Computed values

| Formula | Space group | System | Method | Remark | Substitution energy [eV] |
|---|---|---|---|---|---|
| V2MoFe | Fm-3m | Ru substituting for Fe, 1 in 8 | r²SCAN | - | -0.99 |
| SnTeS4 | Pmn2_1 | Ga on the Te site, on 1 of 4 sublattice sites | DFT-LDA | doubtful: it includes the strain energy of another functional's geometry | -1.24 |
| CaYPd5Si2 | P4/mmm | Sc on the Y site, on 1 of 4 sublattice sites | GGA-PBEsol | - | 0.66 |
| MgLa2Ga2 | P4/mbm | Zn on the Ga site, on 1 of 12 sublattice sites | r²SCAN+SOC | - | 0.71 |